An F atom (bonded to Mo; accepting an H bond from O; F-Mo 1.95 Å) of intact adsorbed MoF6 on a-Al₂O₃ (7.2 OH/nm²) (coverage 0.90 per nm²) was studied in PBEsol ΔSCF on r2SCAN+rVV10 geometries (remark: not checked against measurements; one small patch, and a learned potential made the glass; the surface is metastable, as it has a lower form; includes a rearrangement of the slab; at best metastable, as a reacted form is lower; a bond of the surface opens), where its E_B(F 1s) − E_B(F 1s, F bonded to Mo in MoF₆ gas) equals -3.61 eV. An F atom (in F4HOW; bonded to W; one of 4 alike) of the adsorbed product of the step O-WF5* + H2O → O-WF4(OH)* + HF (earlier: WF6 binds at O-H and loses F as HF) on (101)-oriented α-cristobalite SiO₂ with a single-silanol surface concentration of 4.9 × 10¹⁴ cm⁻² (coverage 0.61 per nm²) was studied in r2SCAN ΔSCF on r2SCAN+rVV10 geometries (remark: not checked against measurements; the product may have lower forms; less sure, as electrons probably drifted into a level that the hole pulls down), where its E_B(F 1s) − E_B(F 1s, F bonded to W in WF₆ gas) equals -2.08 eV and its screening term in ΔE_B(F 1s) relative to W-bound F in WF₆(g) equals -0.81 eV. A pair made of F incorporated on the O sublattice and F incorporated on the O sublattice (F_O–F_O) in m-HfO₂ (charge 0, on the O site with 3 Hf at 2.04 to 2.14 Å, atom: F with 3 Hf at 2.15 to 2.58 Å, 1 F at 2.27 Å and 5 O at 2.50 to 2.72 Å, part of the defect) was studied in PBEsol ΔSCF on r2SCAN geometries (remark: such values missed their lab check, which had only other elements), where its F 1s XPS chemical shift vs. F on the O site (q = +1) equals -0.92 eV.